Simulation summary

* tetragonal KSbF₆ [P4₂/mcm, no. 132], CB electrons: HSE06 + SOC max. power factor/τ (T = 300 K) 3.7 ×10¹⁰ W/(m K² s), max. power factor/τ (T = 600 K) 10 ×10¹⁰ W/(m K² s), max. power factor/τ (T = 900 K) 17 ×10¹⁰ W/(m K² s)
* Hf₃O₃N₂ [Cm, no. 8], CB electrons: HSE06 + SOC max. power factor/τ (T = 300 K) 11 ×10¹⁰ W/(m K² s), max. power factor/τ (T = 600 K) 20 ×10¹⁰ W/(m K² s), max. power factor/τ (T = 900 K) 28 ×10¹⁰ W/(m K² s)
* Sr3TeSe2 [Immm], holes: HSE06 + SOC peak relaxation-time-normalized power factor at 300 K with S at least 100 μV K⁻¹ in absolute value 3.6 ×10¹⁰ W/(m K² s)
* Ag₂In₂SeS₃ [C2, no. 5], CB electrons: r²SCAN + SOC (remark: The undoped crystal's own electrons and holes change the coefficient by 10 μV/K or more up to 10¹⁸ per cm³ at 900 K, and the second set's often at heavier doping and lower temperature too. Those values hang on the gap, and on giving electrons and holes the same relaxation time. r2SCAN usually makes a gap too narrow. HSE06 gives these bands a gap of 1.36 eV) max. power factor/τ (T = 300 K) 1.3 ×10¹⁰ W/(m K² s), max. power factor/τ (T = 600 K) 3.7 ×10¹⁰ W/(m K² s), max. power factor/τ (T = 900 K) 6.7 ×10¹⁰ W/(m K² s)
* Al₂GeSe [I4̄2d, no. 122], CB electrons: r²SCAN + SOC max. power factor/τ (T = 300 K) 6.9 ×10¹⁰ W/(m K² s), max. power factor/τ (T = 600 K) 21 ×10¹⁰ W/(m K² s), max. power factor/τ (T = 900 K) 45 ×10¹⁰ W/(m K² s)
* HfSnO₃ [R3̄, no. 148], CB electrons: HSE06 + SOC max. power factor/τ (T = 300 K) 24 ×10¹⁰ W/(m K² s), max. power factor/τ (T = 600 K) 43 ×10¹⁰ W/(m K² s), max. power factor/τ (T = 900 K) 56 ×10¹⁰ W/(m K² s)
* YMgCuP₂ [P3m1, no. 156], mobile holes (h⁺): HSE06 + SOC peak relaxation-time-normalized power factor at 900 K with S at least 100 μV K⁻¹ in absolute value 31 ×10¹⁰ W/(m K² s)
* ThTi₂O₆ [C2/c, no. 15], CB electrons: r²SCAN + SOC (remark: The electrons are so heavy that they may hop rather than move in bands, which the calculation assumes) max. power factor/τ (T = 300 K) 12 ×10¹⁰ W/(m K² s), max. power factor/τ (T = 600 K) 14 ×10¹⁰ W/(m K² s), max. power factor/τ (T = 900 K) 14 ×10¹⁰ W/(m K² s)
* CaZnOSe [P6₃mc, no. 186], mobile holes (h⁺): HSE06 + SOC max. power factor/τ (T = 300 K) 5.0 ×10¹⁰ W/(m K² s), max. power factor/τ (T = 600 K) 18 ×10¹⁰ W/(m K² s), max. power factor/τ (T = 900 K) 35 ×10¹⁰ W/(m K² s)
* CaPd₃Ti₄O₁₂ [Im3̄, no. 204], CB electrons: HSE06 + SOC max. power factor/τ (T = 300 K) 31 ×10¹⁰ W/(m K² s), max. power factor/τ (T = 600 K) 63 ×10¹⁰ W/(m K² s), max. power factor/τ (T = 900 K) 77 ×10¹⁰ W/(m K² s)
* weberite-type La₃TaO₇, CB electrons: r²SCAN + SOC max. power factor/τ (T = 300 K) 15 ×10¹⁰ W/(m K² s), max. power factor/τ (T = 600 K) 24 ×10¹⁰ W/(m K² s), max. power factor/τ (T = 900 K) 30 ×10¹⁰ W/(m K² s)
* CsNdO₂ [P6₃/mmc, no. 194], mobile holes (h⁺): r²SCAN + SOC max. power factor/τ (T = 300 K) 24 ×10¹⁰ W/(m K² s), max. power factor/τ (T = 600 K) 31 ×10¹⁰ W/(m K² s), max. power factor/τ (T = 900 K) 32 ×10¹⁰ W/(m K² s)